[ωB97X-D3(BJ)] gaseous Zr(MeCp)(OMe), name: methoxo(methylcyclopentadienyl)zirconium: zero point energy (ZPE) = 4.166 eV
[r²SCAN-D4//ωB97X-D3(BJ)] the gas-phase dissociative ionization e⁻ + IrMe(CO)3 → Ir(CO)3 + CH3⁺ + 2 e⁻ (remark: not checked against measurements): thermochemical onset at 0 K = 12.72 eV
[rev-vdW-DF2//r²SCAN+rVV10] amorphous SiO2 with 4.1 OH per nm², reaction O-H* + MoCl5 → O-MoCl4* + HCl at a full inhibitor layer of (3-aminopropyl)triethoxysilane (bound by APTES + H* → SiC7H18NO2* + C2H6O; 1.4 per nm²), less one molecule per cell,, 1.45 nm² cell (remark: not checked against measurements; one patch of a glass that a learned potential made; the slab has a lower form): energy of the adsorbed products relative to the separated reactants = -0.53 eV
[transition-state theory on HSE06-D3(BJ)//r²SCAN+rVV10] amorphous TiO₂ with 4.1 OH per 100 Å² of surface, reaction HfCp2Cl2 → Hf(C5H5)2Cl* + Cl* (HfCp2Cl2 = dichlorobis(cyclopentadienyl)hafnium), supercell area 1.46 nm², p_gas = 10 Pa (remark: r2SCAN+rVV10 missed its lab check on sticking probabilities; one patch of a glass that a learned potential made; the product can fall back, so it assumes a further step that takes 1 s): log10 of the net rate per site in s⁻¹ at 150 °C, ignoring competing reactions = 1.3, log10 of the net rate per site in s⁻¹ at 250 °C, ignoring competing reactions = 0.7, log10 of the net rate per site in s⁻¹ at 350 °C, ignoring competing reactions = -1.6, log10 of the net rate per site in s⁻¹ at 450 °C, ignoring competing reactions = -3.4
[r²SCAN-D4/SMD//B3LYP-D4] the aqueous cleavage of the Si-Si bond of Si(SiH3)2F-SiH3 (a cluster model of silicon) by HF2⁻, 3 further explicit waters, etchant at 1 mol/L, associative path (remark: this method missed its lab check; no saddle was found, so a constrained structure stands in for it): ΔG_TS1 relative to the sum of the isolated reactants (Si–F bond making, T = 25 °C) = 38.5 kJ mol⁻¹
[scalar-relativistic CCSD(T)] isolated neutral Zn–W diatomic system, lowest-lying state found, central collision (b = 0), energy in the centre-of-mass frame (remark: not checked against measurements; lacks spin-orbit coupling, which matters here; less sure, as one determinant describes the pair poorly): internuclear separation at closest approach for E = 10 eV = 1.655 Å
[scalar-relativistic Hartree-Fock] isolated neutral He–Ag diatomic system, lowest-lying state found, measured from the free-atom dissociation limit (remark: not checked against measurements): energy relative to the separated atoms at R = 0.07 Å = 10980.7 eV, energy relative to the separated atoms at R = 0.1 Å = 6374.8 eV, energy relative to the separated atoms at R = 0.125 Å = 4396.3 eV, energy relative to the separated atoms at R = 0.15 Å = 3189.3 eV, energy relative to the separated atoms at R = 0.2 Å = 1881.8 eV, energy relative to the separated atoms at R = 0.25 Å = 1224.2 eV
[DD-PBE0 on r²SCAN geometries] interstitial La atom in amorphous SiOC with 9% C and no H, charge state +1, E_F at midgap, averaged over the lowest-energy site of each cell (remark: not checked against measurements; the glass is a bond-switching model): E_sol vs. isolated La atom = -6.08 eV